{"formula": "fcc gold", "xc": "LDA", "incompressibility [GPa]": 194, "experiment": "bulk modulus = 165 GPa"}
{"formula": "LiNbOH3", "sg": "P-1", "xc": "PBE", "mean atomic volume [A^3/atom]": 10}
{"formula": "Ta5NbN3", "sg": "Cm", "case": "+1% biaxial strain in the (001) plane", "xc": "r²SCAN", "mean atomic volume [A^3/atom]": 14}
{"formula": "Hf3Nb2C5", "sg": "R-3m", "case": "+2.4% biaxial strain in the (0001) plane", "xc": "LDA", "out-of-plane strain ε_⊥ for the (0001) orientation [%]": -1.437}